tetragonal AuVHf2 (space group P4/nmm) was studied in r²SCAN, where its formation energy equals -0.32 eV atom⁻¹.
Within r²SCAN+rVV10, monoclinic CaBiPO4Cl2 (space group P21) is found to have a formation energy of -2.35 eV atom⁻¹.
monoclinic VGa2CoTe6 (space group P21/m) was studied in r²SCAN+rVV10, where its formation energy equals -0.31 eV atom⁻¹.
Within r²SCAN+rVV10, orthorhombic Ru2P2Se (space group Pnma) is found to have a formation energy of -0.53 eV atom⁻¹.
trigonal BeScLiP2 (space group P3m1) was studied in r²SCAN, where its formation energy equals -0.98 eV atom⁻¹.
Within r²SCAN+U, orthorhombic Ce2Cl4F (space group Ama2) is found to have a formation energy of -2.91 eV atom⁻¹.
Within r²SCAN, cubic ZnMn2Mg (space group Fm-3m) is found to have a formation energy of 0.00 eV atom⁻¹.
Within r²SCAN, monoclinic Zn2BaS3 (space group Cc) is found to have a formation energy of -1.44 eV atom⁻¹.
Within r²SCAN, tetragonal Mn2B (space group I4/mcm) is found to have a formation energy of -0.27 eV atom⁻¹. Experimentally, it has a formation enthalpy of -91.6 kJ/mol (tetragonal, 298 K).
Within r²SCAN+rVV10, Mg2VSe4F (space group P21) is found to have a formation energy of -1.52 eV atom⁻¹.
trigonal WCu3Se5 (space group P3) was studied in r²SCAN+rVV10, where its formation energy equals -0.32 eV atom⁻¹.
Within r²SCAN, AlSi3 (space group I-42d) is found to have a formation energy of 0.24 eV atom⁻¹.